We ran r2SCAN+rVV10 on CaPbMgCl<sub>6</sub> [#174] and found that its net magnetic moment is 0.00 μB per atom.